First-principles data

## InSn2Br5 in I4/mcm
r²SCAN+rVV10 results
formation energy per atom: -0.81 eV atom⁻¹